Calculated properties

amorphous oxide of Ga and Zn in the atomic ratio 1:5, Zn atom (with a share of the trapped electrons; neighbours O at 1.96 and 1.98 Å; nearest metal Zn at 2.35 Å; 3.87 Å from the defect) at interstitial H (charge -1; as a hydroxyl; nearest metals Zn at 2.4 Å, Zn at 2.5 Å, Zn at 2.6 Å, Zn at 2.6 Å and Zn at 2.8 Å) by DFT-r2SCAN (remark: not checked against measurements; a learned potential made the glass; it may ionize in a larger cell; metals trap two of the electrons, and in HSE06 such forms are almost never as stable as charge +1; includes a lasting rearrangement of the glass; without the cell's charged background, about 0.2 eV higher per unit of positive charge; with the core hole its sign may differ) → initial-state Zn 1s core-level binding energy shift relative to the Zn average in the defect-free film 0.96 eV, initial-state zinc 1s core-electron binding energy minus that of the same atom without the defect 1.00 eV
amorphous oxide of In and Zn in the atomic ratio 1:2, Zn atom (bonded to 3 O and 1 H; to 4 O without the defect; 1.85 Å from the defect) at an O vacancy holding one H (charge -1; as H on metal; the missing O was bonded to 4 Zn; nearest metals Zn at 1.8 Å, Zn at 1.8 Å, Zn at 2.0 Å, Zn at 2.1 Å and Zn at 2.9 Å) by DFT-r2SCAN (remark: not checked against measurements; a learned potential made the glass; it may ionize in a larger cell; metals trap two of the electrons, and in HSE06 such forms are almost never as stable as charge +1; without the cell's charged background, about 0.2 eV higher per unit of positive charge; with the core hole its sign may differ) → initial-state Zn 1s core-level binding energy shift relative to the Zn average in the defect-free film 0.72 eV, initial-state zinc 1s core-electron binding energy minus that of the same atom without the defect 0.84 eV
amorphous oxide of Ga and Zn in the atomic ratio 1:2, Zn atom (neighbours O at 1.82, 1.84 and 1.97 Å; nearest metal Zn at 2.75 Å; 2.13 Å from the defect) at an O vacancy (charge +2; the missing O was bonded to 2 Ga and 2 Zn; nearest metals Zn at 2.1 Å, Ga at 2.5 Å, Ga at 2.6 Å, Ga at 2.6 Å and Zn at 2.7 Å) by DFT-r2SCAN (remark: not checked against measurements; a learned potential made the glass; without the cell's charged background, about 0.2 eV higher per unit of positive charge; with the core hole its sign may differ) → initial-state Zn 1s core-level binding energy shift relative to the Zn average in the defect-free film 0.39 eV, initial-state zinc 1s core-electron binding energy minus that of the same atom without the defect 0.43 eV
amorphous mixed oxide of indium, gallium and zinc in the atomic proportions 2:1:3, Zn atom (bonded to 4 O and 1 H; to 4 O without the defect; 2.09 Å from the defect) at an O vacancy holding one H (charge -1; as H on metal; the missing O was bonded to 1 In and 2 Zn; nearest metals Zn at 1.2 Å, In at 1.8 Å, Zn at 2.0 Å, Zn at 3.2 Å and Zn at 3.3 Å) by DFT-r2SCAN (remark: not checked against measurements; a learned potential made the glass; it may ionize in a larger cell; metals trap two of the electrons, and in HSE06 such forms are almost never as stable as charge +1; without the cell's charged background, about 0.2 eV higher per unit of positive charge; with the core hole its sign may differ) → initial-state Zn 1s core-level binding energy shift relative to the Zn average in the defect-free film -0.34 eV, initial-state zinc 1s core-electron binding energy minus that of the same atom without the defect -0.23 eV